With r2SCAN, we obtain for orthorhombic MgRh₂Ga₅ (Immm) a main component Vzz of the EFG tensor at Mg of 2.22 ×10²¹ V/m², a quadrupole asymmetry parameter for magnesium of 0.96, an absolute value of the nuclear quadrupole coupling constant of magnesium of 10.7 MHz, a highest Mg NQR frequency of 2.85 MHz, a main component Vzz of the EFG tensor at Rh of 7.09 ×10²¹ V/m² and a quadrupole asymmetry parameter for rhodium of 0.08.